Task: estimate the the study of a defect (r2SCAN, against HSE06's band edges) result for a substitutional N impurity at the O site in 9R-barium metasilicate.
Answer: defect formation energy at mid-gap under the most favorable growth conditions 1.24 eV

Q: What does the study of a defect (r2SCAN, against HSE06's band edges) give for Cd on B's site in B (Pnnm)?
A: The defect formation energy at mid-gap under the most favorable growth conditions is 5.53 eV.

Task: estimate the the study of a defect (r2SCAN+rVV10, against HSE06's band edges) result for a substitutional Bi impurity at the S site in cubic ordered Mg$_{0.25}$Cd$_{0.75}$S (P$\bar{4}$3m, no. 215).
Answer: defect formation energy at mid-gap under the most favorable growth conditions 2.13 eV

Task: estimate the the study of a defect (r2SCAN, against HSE06's band edges) result for Co on Si's site in 24R-SiC (R3m).
Answer: defect formation energy at mid-gap under the most favorable growth conditions 3.69 eV

Q: What does the study of a defect (r2SCAN+rVV10, against HSE06's band edges) give for a substitutional Bi impurity at the Te site in orthorhombic ordered MgTe$_{0.75}$S$_{0.25}$ (Pmm2, no. 25)?
A: The defect formation energy at mid-gap under the most favorable growth conditions is 1.20 eV and the E$_{form}$ (lowest-energy defect site, midgap E$_{F}$, growth conditions favouring the defect) is 1.20 eV.

Q: What does the study of a defect (r2SCAN, against HSE06's band edges) give for H in an interstitial position in cubic ordered In$_{0.125}$Ga$_{0.875}$As (F$\bar{4}$3m, no. 216)?
A: The defect formation energy at mid-gap under the most favorable growth conditions is 1.94 eV.

Q: What does the study of a defect (r2SCAN, against HSE06's band edges) give for N on O's site in BaAlBO4 (Cm)?
A: The defect formation energy at mid-gap under the most favorable growth conditions is 2.33 eV.

Task: estimate the the study of a defect (r2SCAN, against HSE06's band edges) result for Cl in an interstitial position in triclinic ordered Ga$_{1.75}$Al$_{0.25}$O$_{3}$ (P$\bar{1}$, no. 2).
Answer: defect formation energy at mid-gap under the most favorable growth conditions 5.38 eV and energy to form the interstitial from its elemental reservoir at a mid-gap Fermi level 4.18 eV

Task: estimate the the study of a defect (r2SCAN, against HSE06's band edges) result for a substitutional Zn impurity at the Bi site in orthorhombic Bi$_{2}$ZrO$_{5}$ (Pnma, no. 62).
Answer: defect formation energy at mid-gap under the most favorable growth conditions 0.38 eV

Task: estimate the the study of a defect (r2SCAN+rVV10, against HSE06's band edges) result for Al in an interstitial position in monoclinic HgCd$_{2}$Te$_{3}$ (Cc, no. 9).
Answer: defect formation energy at mid-gap under the most favorable growth conditions 1.85 eV and energy to form the interstitial from its elemental reservoir at a mid-gap Fermi level 0.91 eV

Q: What does the study of a defect (r2SCAN+rVV10, against HSE06's band edges) give for a substitutional C impurity at the N site in monoclinic N$_{3}$SO$_{2}$F (fluorosulfonyl azide) (Cc, no. 9)?
A: The defect formation energy at mid-gap under the most favorable growth conditions is 1.72 eV.

Task: estimate the the study of a defect (r2SCAN, against HSE06's band edges) result for interstitial F in Zn2GaO2N (Cmc21).
Answer: defect formation energy at mid-gap under the most favorable growth conditions 3.64 eV and energy to form the interstitial from its elemental reservoir at a mid-gap Fermi level -0.24 eV